Calculated properties

r2SCAN+rVV10 gives the hexagonal PtRbCs (11-22) surface (space group P6_3/mmc) (remark: perhaps lowered by a distortion) a surface energy of 0.34 J/m².
r2SCAN+rVV10 predicts that the monoclinic W2Nb3Si3C (110) surface (space group C2/m) has a surface energy of 2.72 J/m².
r2SCAN+rVV10 predicts that the hexagonal PdXe35 (10-11) surface (space group P-6m2) (remark: perhaps lowered by a distortion) has a surface energy of 0.04 J/m².
DFT (r2SCAN) gives the rhombohedral W4TiC5 (01-12) surface (space group R-3m) a surface energy of 3.61 J/m².
r2SCAN+rVV10 gives the (10-1) surface of CsRb3Cd4Cl12 (space group Pm) a surface energy of 0.34 J/m².
r2SCAN+rVV10 predicts that the (010) surface of CuGaTeS (space group Cc) has a surface energy of 0.53 J/m².
DFT (r2SCAN) gives the trigonal CdMg2As2 (0001) surface (space group P-3m1) a surface energy of 0.39 J/m².
DFT (r2SCAN) predicts that the (101) surface of Mg2IrH5 (space group P4/nmm) has a surface energy of 0.51 J/m².
r2SCAN+rVV10 gives the (011) surface of As2O5 (space group Pnma) a surface energy of 0.90 J/m².
DFT (r2SCAN) predicts that the (100) surface of Nb3N5 (space group Cmcm) has a surface energy of 1.23 J/m².
r2SCAN+rVV10 gives the (301) surface of Sr8PtBi5 (space group I-4) a surface energy of 0.64 J/m².
DFT (r2SCAN) predicts that the orthorhombic AlNiCu2 (001) surface (space group Pmma) (nonmagnetic calculation) has a surface energy of 1.63 J/m².
DFT (r2SCAN) gives the tetragonal Ag35La (101) surface (space group P4/mmm) a surface energy of 0.94 J/m².
r2SCAN+rVV10 gives the rhombohedral MnZn8Hg7Se8S8 (0001) surface (space group R3m) (remark: may be polar) a surface energy of 0.77 J/m².
DFT (r2SCAN) predicts that the tetragonal Sc3Ba4O8 (112) surface (space group I4/mmm) has a surface energy of 0.69 J/m².
DFT (r2SCAN) predicts that the orthorhombic PtSc2As (010) surface (space group Cmcm) has a surface energy of 0.63 J/m².
DFT (r2SCAN) predicts that the double perovskite MgCa2TeO6 (11-2) surface has a surface energy of 1.46 J/m².
DFT (r2SCAN) predicts that the tetragonal Pt2Ta3 (001) surface (space group I4/mmm) has a surface energy of 2.04 J/m².
DFT (r2SCAN) gives the tetragonal Ga2LiPN4 (112) surface (space group I-4) a surface energy of 2.22 J/m².
DFT (r2SCAN) gives the orthorhombic Ni4GeAs (021) surface (space group Pmn2_1) (nonmagnetic calculation) a surface energy of 1.17 J/m².
DFT (r2SCAN) predicts that the (110) surface of Cu3Se2S (space group Cmcm) has a surface energy of 0.43 J/m².
DFT (r2SCAN) predicts that the hexagonal PtBaO3 (10-10) surface (space group P6_3/mmc) (remark: perhaps lowered by a distortion) has a surface energy of 0.96 J/m².
DFT-PBEsol gives the hexagonal Ni4CaB (0001) surface (space group P6/mmm) a surface energy of 1.83 J/m².
DFT (r2SCAN) predicts that the tetragonal Al4ThC4 (130) surface (space group I4/m) has a surface energy of 1.53 J/m².
DFT (r2SCAN) predicts that the cubic CdCu4Zr (311) surface (space group F-43m) has a surface energy of 1.80 J/m².
r2SCAN+rVV10 predicts that the (201) surface of Ca2CdSnTe4 (space group P4/mmm) has a surface energy of 0.52 J/m².
DFT (r2SCAN) predicts that the triclinic Co14Mn4V (010) surface (space group P-1) has a surface energy of 2.57 J/m².
DFT (r2SCAN) gives the orthorhombic Ni2LaAs2 (001) surface (space group Pnma) (nonmagnetic calculation) a surface energy of 1.15 J/m².
DFT (r2SCAN) gives the orthorhombic LiSiB6 (010) surface (space group Cmce) a surface energy of 2.39 J/m².
DFT (r2SCAN) predicts that the (10-11) surface of Zr4W3Re5 (space group R-3m) has a surface energy of 3.03 J/m².
DFT (r2SCAN) gives the triclinic Mg7PbAg16Ge8Se32 (001) surface (space group P1) a surface energy of 0.41 J/m².
DFT (r2SCAN) gives the orthorhombic ordered W0.5Mo0.5 (111) surface (space group Cmmm) a surface energy of 3.28 J/m².